Computed values

formula	symmetry	functional	mean Bader atomic volume of carbon [Å^3]	mean Bader atomic volume of hydrogen [Å^3]	mean Bader atomic volume of oxygen [Å^3]	mean Bader atomic volume of nitrogen [Å^3]	mean Bader atomic volume of sulfur [Å^3]
C10H14N2O4S	P-1	r²SCAN+rVV10	8.1	6.4	15.8	14.8	22.2